Computed values

When Hf6AlP2 (P-62c) is calculated with r2SCAN+rVV10, the E_f is -0.84 eV atom⁻¹.